Simulation summary

| compound | space group | functional | elastic stiffness constant C44 [GPa] | longitudinal wave velocity of the polycrystalline aggregate [km/s] | polycrystalline shear wave velocity [km/s] | Debye temperature from elastic wave velocities [K] |
|---|---|---|---|---|---|---|
| SrMg | Pm-3m | DFT-r2SCAN | 20.88 | 3.896 | 2.283 | 226.2 |